Calculated properties

r²SCAN gives tetragonal Ti₂Fe₄GaAs (#123) a bulk modulus B of 226 GPa. r2SCAN+D4 gives NbTeBr3 (P2/c) a calculated density of 5.00 g/cm^3 and an energy above the convex hull of competing phases of -8 meV atom⁻¹. HSEsol predicts that vacancy-ordered double perovskite cesium tellurium iodide has a heat of formation of -0.90 eV atom⁻¹. r2SCAN+rVV10 gives ThS2 (P63mc) a net magnetic moment μ of 0.00 Bohr magnetons per atom. PBEsol predicts that Cs2Ba2Sr2W2O11 (P1) has a heat of formation of -2.56 eV atom⁻¹. rev-vdW-DF2 gives tetragonal YOBr (yttrium oxybromide) (#129) a V/N of 20.5 Å³ per atom. PBE predicts that orthorhombic ScIrSi (#62) has a net magnetic moment μ of 0.00 Bohr magnetons per atom. r2SCAN+rVV10 predicts that monoclinic NdTcB₂O₈ (#5) has a bulk modulus B of 35 GPa.